Computed values

1. CuPt2F12 [P-1]: DFT-HSE06 calculated band gap 0.7 eV
2. Re₂NaO₂Cl₆ [Immm, orthorhombic]: r2SCAN+rVV10 calculated band gap 0.0 eV
3. C₁₁H₁₂AgBrN₂ [P1̄, triclinic]: DFT-HSE06 calculated band gap 3.9 eV
4. Ir₂CaSr₇O₁₂ [R32, rhombohedral]: DFT-HSE06 calculated band gap 1.4 eV